Computed values

Crystal & Space group & Functional & Energy relative to the P-6m2 ordering with 0% unlike pairs [meV atom⁻¹] \\
\hline
orthorhombic WMoS4 & Pmmn & r²SCAN+D3(BJ) & -2.506 \\